Simulation summary

Q: What does optB86b-vdW on r²SCAN geometries give for Sn diffusion via vacancies in palladium silicide (space group P-62m, #189) (substitutional on the Pd site, paired with V_Pd) (remark: not checked against measurements; the host rearranges differently round the pair and the lone vacancy)?
A: The solute-vacancy binding energy (positive if they attract) is 0.36 eV.

Q: What does RPBE on r²SCAN geometries give for Fe migration by the vacancy mechanism in MoP (space group P-6m2) (on Mo's site, paired with a vacancy of Mo) (remark: not checked against measurements)?
A: The solute-vacancy binding energy (positive if they attract) is 0.06 eV.

Task: estimate the PBEsol on r²SCAN geometries result for Cr migration by the vacancy mechanism in NiSi2 (space group Fm-3m) (on Ni's site, paired with a vacancy of Ni) (remark: not checked against measurements).
Answer: solute-vacancy binding energy (positive if they attract) 0.05 eV

Q: What does r2SCAN give for Zn migration by the vacancy mechanism in TaN (space group P-62m) (on Ta's site, paired with a vacancy of Ta) (remark: not checked against measurements; may not be converged with the cell's size)?
A: The solute-vacancy binding energy (positive if they attract) is -0.21 eV.

Q: What does RPBE on r²SCAN geometries give for Ca diffusion via vacancies in niobium disilicide (space group P6<sub>2</sub>22, #180) (substitutional on the Si site, paired with V_Si) (remark: not checked against measurements)?
A: The solute-vacancy binding energy (positive if they attract) is 1.36 eV.

Q: What does optB86b-vdW on r²SCAN geometries give for Ge diffusion via vacancies in ruthenium monosilicide (space group Pm-3m, #221) (substitutional on the Ru site, paired with V_Ru) (remark: not checked against measurements; may not be converged with the cell's size)?
A: The solute-vacancy binding energy (positive if they attract) is 0.29 eV.

Task: estimate the r2SCAN result for Y diffusion via vacancies in ruthenium aluminide (space group Pm-3m, #221) (substitutional on the Ru site, paired with V_Ru) (remark: not checked against measurements).
Answer: solute-vacancy binding energy (positive if they attract) 0.25 eV

Task: estimate the PBEsol on r²SCAN geometries result for Re diffusion via vacancies in zirconium disilicide (space group Cmcm, #63) (on Zr's site, paired with a Zr vacancy, axes c < a < b) (remark: not checked against measurements).
Answer: solute-vacancy binding energy (positive if they attract) 0.40 eV

Task: estimate the optB86b-vdW on r²SCAN geometries result for Os diffusion via vacancies in zirconium carbide (space group Fm-3m, #225) (substitutional on the Zr site, paired with V_Zr) (remark: not checked against measurements).
Answer: solute-vacancy binding energy (positive if they attract) 2.00 eV

Task: estimate the RPBE on r²SCAN geometries result for Ca diffusion via vacancies in Ti<sub>2</sub>CN (space group I4<sub>1</sub>/amd, #141) (alloy with ordered site occupancy, diffusing atom at a Ti lattice site, forming a pair with a missing Ti atom) (remark: not checked against measurements).
Answer: solute-vacancy binding energy (positive if they attract) 0.01 eV

Q: What does RPBE on r²SCAN geometries give for Be diffusion via vacancies in molybdenum mononitride (space group Pnma, #62) (Mo-site substitution plus Mo vacancy, b < c < a cell convention) (remark: not checked against measurements; the perfect host can distort, which makes this less sure; a structure wasn't relaxed in its final electronic state)?
A: The solute-vacancy binding energy (positive if they attract) is 1.06 eV.

Q: What does PBEsol on r²SCAN geometries give for Zn migration by the vacancy mechanism in Ti3SiC2 (space group P63/mmc) (on Si's site, paired with a vacancy of Si) (remark: not checked against measurements)?
A: The solute-vacancy binding energy (positive if they attract) is -0.01 eV.